Simulation summary

1. FrCeCl5 (Immm): r²SCAN+U dNN(Ce–Cl) 2.57 Å, dNN(Fr–Cl) 3.84 Å
2. Co2O12Y5 (P1): HSE06 computed smallest direct band-gap energy Eg,dir 1.82 eV
3. ThIrGa (P-62m): r2SCAN mean Bader atomic volume of thorium 21.2 Å^3, mean Bader atomic volume of iridium 24.5 Å^3, mean Bader atomic volume of gallium 16.0 Å^3
4. Ba3Fe2O9Sc (P-3m1): r2SCAN ⟨μ_spin(Fe)⟩ including induced moments 3.49 Bohr magnetons
5. pyrochlore calcium pyroantimonate: r2SCAN E(VB) − E(VB−1) 0.00 eV
6. BaRh5As2 (Immm): r2SCAN Im ε_inter at ħω = 3 eV 13, Im ε_inter at ħω = 5 eV 5.3
7. Ca2Pd4Sn3As (P-4m2): r2SCAN plasma frequency 4.68 eV, rms Fermi velocity ⟨v_F²⟩^(1/2) 6.31 ×10⁵ m/s, ρλ 14.9 ×10⁻¹⁶ Ω m², plasma frequency along the direction where it is lowest 2.85 eV, maximum Drude plasma frequency 5.37 eV, ρ0λ along the best axis 11.2 ×10⁻¹⁶ Ω m²
8. FeGaO5Sr2 (Cmc2_1): r²SCAN+U ΔEf -2.48 eV atom⁻¹